DFT results

SrLaGe4 [I-4m2, #119], neutral Sr-on-La antisite, supercell of 30 atoms | r2SCAN | density of states within about 0.4 eV of the Fermi level 0.299 states/eV per atom
Mn3Fe6PdNi2 [P4mm] | BEEF-vdW | density of states within about 0.4 eV of the Fermi level 1.080 states/eV per atom | spin polarisation near the Fermi level -30.26 % | largest spin moment on one atom 3.364 μB
MgScCo4B4 [P4/mmm] | PBEsol | density of states within about 0.4 eV of the Fermi level 0.431 states/eV per atom
BaPdZnAl [R3m, #160], neutral Zn-on-Al antisite, supercell of 32 atoms | HSE06 | density of states within about 0.4 eV of the Fermi level 0.572 states/eV per atom
Ge2Si5C5Sn2 [R3m, #160] | GFN1-xTB (tight binding) | density of states within about 0.4 eV of the Fermi level 0.127 states/eV per atom
AuIn2Sn2Sb [R-3m, #166], neutral interstitial Sn, supercell of 24 atoms | MS-B86bl (remark: doubtful: the cells may differ in a second way, such as a distortion that only some of them made, so their differences needn't come from the stated change) | density of states within about 0.4 eV of the Fermi level 0.423 states/eV per atom
manganese aluminum [Pm-3m, #221], Hg dopant on an Al site, 1/16 substitution | PBEsol | density of states within about 0.4 eV of the Fermi level 0.962 states/eV per atom | spin polarisation near the Fermi level -69.72 % | net spin moment of the cell 30.46 μB | largest spin moment on one atom 1.976 μB
K2AuBr4 [P4/mmm, #123], neutral Au vacancy, supercell of 28 atoms | HSE06 | density of states within about 0.4 eV of the Fermi level 0.148 states/eV per atom